{"formula": "interstitial Ga near the interface of amorphous HfO2 on amorphous In3GaZn2O8", "case": "0.0 Å into the amorphous In3GaZn2O8 from interface 2, bonded to 4 O at charge +3, bonded to 1 Ga + 3 O at charge +1", "xc": "HSE06", "remark": "one site in one model; a metastable level; the glass itself may hold the carrier; includes a wider rearrangement of the stack; not converged with the cell's size; this method missed its lab check", "transition level above valence band of amorphous In3GaZn2O8 (+2/+1) [eV]": 2.17, "transition level below conduction band of amorphous In3GaZn2O8 (+2/+1) [eV]": 0.09, "transition level above valence band of amorphous HfO2 (+2/+1) [eV]": 2.13, "transition level below conduction band of amorphous HfO2 (+2/+1) [eV]": 3.42}
{"formula": "interstitial O near the interface of amorphous Al2O3 on amorphous In3GaZn2O8", "case": "2.5 Å into the amorphous In3GaZn2O8 from interface 2, bonded to 1 Ga + 2 In + 1 Zn at charge +1, bonded to 3 In + 1 Zn at charge -2", "xc": "r²SCAN", "remark": "one site in one model; a metastable level in HSE06; the glass itself may hold the carrier; not converged with the cell's size; the same calculation in HSE06 missed its lab check", "transition level above valence band of amorphous In3GaZn2O8 (-1/-2) [eV]": 0.61}